compound	symmetry	case	functional	remark	result
Ag5O4Si (110) surface	Pnnm, #58	terminated by 2 O (out of Ag2O2) over 2 Ag (out of Ag2O2) and Si, from the bulk band edges	DFT-r2SCAN	-	electron affinity 5.27 eV
AlLaO3	Cmcm, #63	point defect F_O, 8f (0, 0.31, 0.09), growth conditions giving the lowest defect formation energy	r2SCAN with HSE06 band edges	further charges may be stable	formation energy with Fermi level in mid gap -0.80 eV
CaCrF5 (001) surface	C2/c, #15	terminated by a half-occupied layer of CaF over F, from the bulk band edges	DFT-HSE06	-	ionization potential 8.31 eV
Si2Y	P6/mmm, #191	dilute-limit Ge incorporation	DFT-r2SCAN	it replaces Si; with a chemical potential of 0.0 eV for the replaced atom	heat of solution from its element 0.16 eV